{"compound": "PbTaSe2", "space_group": "P-6m2", "method": "rev-vdW-DF2", "lowest optical phonon at the zone centre (negative if imaginary) [cm⁻¹]": 21.63}
{"compound": "BiAgBa", "space_group": "P63/mmc", "method": "r2SCAN", "lowest optical phonon at the zone centre (negative if imaginary) [cm⁻¹]": 38.71}